Calculated properties

## an isolated pair of neutral Al and Hf atoms, lowest electronic state found, spin-unrestricted
scalar-relativistic Hartree-Fock results
remark: unlike r2SCAN's
net number of unpaired spins (0.3 Å apart): 3
net number of unpaired spins (0.8 Å apart): 3
net number of unpaired spins (0.9 Å apart): 5
net number of unpaired spins (1.2 Å apart): 5
net number of unpaired spins (2 Å apart): 5
net number of unpaired spins (2.2 Å apart): 5

## CH₂CHCHCH₂ adsorbed on Rh(111), slab area 1.01 × 10⁻¹⁴ cm² per cell
optB88-vdW//rev-vdW-DF2 results
mean adsorption energy per adsorbate (negative if bound) (1.0 per nm²): -2.23 eV
mean adsorption energy per adsorbate (negative if bound) (2.0 per nm²): -2.15 eV
mean adsorption energy per adsorbate (negative if bound) (3.0 per nm²): -2.11 eV
mean adsorption energy per adsorbate (negative if bound) (4.0 per nm²): -1.61 eV

## OZn, Co incorporated on the Zn sublattice, charge +1, spin 2, about Cs symmetry, nucleus: Co with 4 O at 1.86 to 1.89 Å, part of the defect and with the most spin
DD-PBE0 on HSE06 geometries results
remark: not checked against measurements
quadrupole coupling eQVzz/h of ⁵⁹Co: 214 MHz

## Zn adatom on free-standing single-layer 1H-MoS₂ with a 21.8° tilt boundary of 5- and 7-fold rings containing S-S bonds
rev-vdW-DF2 on r²SCAN+rVV10 geometries results
remark: not checked against measurements; the saddle is unconfirmed
barrier to pass through the sheet from its deepest site: 0.83 eV

## InGaZnO₄ (amorphous, quench rate = 3 K/ps), O atom (bonded to 1 In, 1 Ga and 2 Zn; 3.80 Å from the defect) at an O vacancy (charge 0; the missing O was bonded to 1 In, 1 Ga and 2 Zn; nearest metals Zn at 1.4 Å, Zn at 1.7 Å, In at 2.3 Å, Ga at 2.7 Å and Ga at 3.1 Å)
LAK on r²SCAN geometries results
remark: such values missed their lab check; a learned potential made the glass; includes a lasting rearrangement of the glass; the sign means little, as η is near 1
quadrupole coupling C_Q of ¹⁷O: 1.84 MHz

## a-In–Ga–Zn–O with cation ratio In:Ga:Zn = 1:3:2, Zn atom (bonded to 4 O; 3.05 Å from the defect) at interstitial H (charge -1; as H on metal; nearest metals Zn at 1.8 Å, In at 1.8 Å, Ga at 2.6 Å, Zn at 2.9 Å and Zn at 3.0 Å)
HSE06 on r²SCAN geometries results
remark: such values missed their lab check; a learned potential made the glass; usually not the lowest form at this charge
quadrupole coupling C_Q of ⁶⁷Zn: 31.4 MHz

## amorphous SiO₂ with 4.1 OH/nm², reaction O-[C5H13O2Si]* + Hf(NMe2)4 → O-Hf(NMe2)3* + [C5H13O2Si]NMe2 (Hf(NMe2)4 = tetrakis(dimethylamido)hafnium) at a full inhibitor layer of trimethoxy(propyl)silane (bound by Si(nPr)(OMe)3 + H* → SiC5H13O2* + CH4O; 2.8 per nm²), less one molecule per cell,, 1.45 nm² of surface per supercell
rev-vdW-DF2//r²SCAN+rVV10 results
remark: not checked against measurements; one patch of a glass that a learned potential made; the slab has a lower form
reaction energy (from the separated reactants to the adsorbed products): 0.20 eV
reaction energy (from the separated reactants to the separated products): -0.51 eV

## a-In–Ga–Zn–O with cation ratio In:Ga:Zn = 5:1:3, O atom (neighbours In at 2.11 Å (which has 6 O), In at 2.21 Å (6 O), In at 2.37 Å (6 O), In at 2.38 Å (5 O)), undefected host, quenched structure no. 2, broadening width 1 eV, energies corrected to reproduce the experimental peak in ZnO
r²SCAN with half a core hole results
remark: such values missed their lab check; a learned potential made the glass
onset of the O K-edge absorption (where the cross-section reaches 0.25 Mb): 531.06 eV
centroid of the O K-edge absorption (over 528 to 548 eV): 537.65 eV
peak energy of the O K-edge absorption (1st of 2 peaks): 532.9 eV
peak energy of the O K-edge absorption (2nd of 2 peaks): 537.9 eV

## dissociative electron attachment to gas-phase SiHFBr₂ yielding SiHFBr⁻ + Br
r²SCAN-D4//ωB97X-D3(BJ) results
remark: not checked against measurements
thermochemical threshold energy at 0 K: 1.98 eV

## the reaction Ti(N(CH3)2)4* → Ti(CH3NCH2)(N(CH3)2)3* + H* on Si-terminated C54-TiSi2(111) precovered with 8.8 Si per nm², 1.82 nm² cell
r²SCAN+rVV10//rev-vdW-DF2 results
remark: the same calculation in rev-vdW-DF2 missed its lab check on clean surfaces' barriers; the barrier may be far too high, as the path may not begin at the reactant's lowest pose; the search may have missed a lower arrangement of the layer; the clean surface was searched harder than the layer; it binds differently on the clean surface
energy of the transition state less that on the clean surface, both relative to the gas: 0.19 eV

## AlN(101̄0) with 1 ML NH₂ atop surface Al and 1 ML H atop surface N (one per site), band of the Al-N stretch of NH2 bonded to Al and Hf (mixed with the motion of the slab's own bonds; one mode per cell) at the reacting site after the step N-H* + Hf(NMe2)4 → N-Hf(NMe2)3* + HNMe2, computational cell 0.9 nm² in area
PBEsol results
remark: the product may have lower forms
mean length of the stretching bonds: 1.882 Å

## (10-12)[1-210] symmetric tilt grain boundary in hcp Ru, loading along the GB normal at 0 K, no Poisson relaxation, 32-site bicrystal cell, narrowest dimension 2.7 Å, GB separation 13 Å, cutoff 450 eV, strain from clean bicrystal length L0, σ > 0 in tension
PBEsol results
remark: not fully relaxed
normal stress (at 16.5% strain): 27.4 GPa
normal stress (at 18% strain): 28.0 GPa